{"formula": "InGaZnO4 (amorphous, quench rate = 3 K/ps)", "case": "Zn atom (neighbours O at 1.91, 2.06 and 2.18 Å; H at 1.66 Å; nearest metal Zn at 2.74 Å; 1.61 Å from the defect) at an O vacancy holding one H (charge +1; as H on metal; the missing O was bonded to 2 Ga and 2 Zn; nearest metals Zn at 1.6 Å, Zn at 2.2 Å, Ga at 2.3 Å, Ga at 2.6 Å and Ga at 3.5 Å)", "xc": "LAK ΔSCF on r2SCAN geometries", "remark": "not checked against measurements; a learned potential made the glass; without the cell's charged background, about 0.2 eV higher per unit of positive charge", "EB(Zn 2p) − ⟨EB(Zn 2p, defect-free film)⟩ [eV]": 0.60}